First-principles data

r2SCAN meta-GGA run on Lu8Y7MoO18(O2)7 in Cm finished: theoretical density = 7.31 g/cm^3, signed distance to the hull of all other phases (positive above) = 118 meV atom⁻¹, cohesive energy Ec = 6.44 eV atom⁻¹
r2SCAN meta-GGA run on Ti2NbTl in P4/mmm finished: theoretical density = 8.81 g/cm^3, signed distance to the hull of all other phases (positive above) = -12 meV atom⁻¹, cohesive energy Ec = 4.53 eV atom⁻¹, electronic density of states at the Fermi level N(EF) = 0.91 per eV per atom
r²SCAN+rVV10 run on As4S4 in C2/c finished: theoretical density = 3.54 g/cm^3, signed distance to the hull of all other phases (positive above) = -8 meV atom⁻¹, cohesive energy Ec = 3.23 eV atom⁻¹; vs observed: As4S4 (realgar, P21/c): density 3.591 g/cm³ (298 K, X-ray)
r²SCAN+rVV10 run on Sc10Ge3Sb3 in Amm2 finished: theoretical density = 5.03 g/cm^3, signed distance to the hull of all other phases (positive above) = 22 meV atom⁻¹, cohesive energy Ec = 4.87 eV atom⁻¹, electronic density of states at the Fermi level N(EF) = 0.69 per eV per atom